First-principles data

We ran optB88-vdW//r2SCAN+rVV10 on the reaction O-H* + Ru(EtCp)(NC4H4) → O-Ru(NC4H4)* + EtCpH (Ru(EtCp)(NC4H4) = (ethylcyclopentadienyl)(pyrrolyl)ruthenium) on amorphous MoO3 with 4.1 OH per nm² (a model of molybdenum's native oxide) (1.46 nm² cell) (remark: r2SCAN+rVV10 missed its lab check on barriers; one patch of a glass that a learned potential made) and found that its activation barrier (from the adsorbed state) is 1.36 eV and its transition-state energy (relative to the separated reactants) is -0.18 eV. When the elementary step Al(Me-amd)I2* → AlI₂* + Me-amd* on the Al/Sc-terminated Al₃Sc (111) facet (Me-amd: N,N'-dimethylacetamidinate) is calculated with RPBE//rev-vdW-DF2 (remark: this method puts whole depositions too far uphill; an adsorbate has partly split), the reaction energy (each species adsorbed separately) is 0.57 eV. We ran harmonic transition-state theory on optB88-vdW//rev-vdW-DF2 on Br atom transfer from adsorbed SiBr₃Cl to the Si-terminated Mo₃Si(110) surface, leaving SiBr₂Cl* (remark: the same calculation in rev-vdW-DF2 missed its lab check on barriers; DFT didn't follow the whole path) and found that its log10 of the forward rate constant in s⁻¹ (200 °C) is 11.5, its log10 of the forward rate constant in s⁻¹ (300 °C) is 11.7, its log10 of the forward rate constant in s⁻¹ (400 °C) is 11.8, its log10 of the backward rate constant in s⁻¹ (300 °C, per site at unit coverages) is -2.2 and its log10 of the reaction probability per collision from the gas (300 °C) is -0.1. We ran HSE06 on r2SCAN geometries on a Ga atom (neighbours O at 1.78, 1.82 and 1.91 Å; nearest metal In at 3.09 Å; 1.77 Å from the defect) at an O vacancy (charge +1; the missing O was bonded to 2 In and 1 Ga; nearest metals In at 1.7 Å, Ga at 1.8 Å, In at 2.5 Å, Ga at 2.9 Å and Zn at 3.0 Å) in In-Ga-Zn oxide (amorphous, 2:3:1 metal atomic ratio) (remark: not checked against measurements; a learned potential made the glass; this method's Ga and In couplings were 30 to 70% too small in two measured radicals; the isotropic part lacks core polarization; this form is never the stable one in HSE06) and found that its isotropic ⁶⁹Ga hyperfine coupling is 685 MHz, its principal ⁶⁹Ga hyperfine value (smallest in size) is 633 MHz, its principal ⁶⁹Ga hyperfine value (middle in size) is 637 MHz and its principal ⁶⁹Ga hyperfine value (largest in size) is 785 MHz.